The (001) surface of Cs2Mg3Te4 (space group Ibam) was studied in r²SCAN+rVV10, where its E_vac − E_VBM equals 3.2 eV.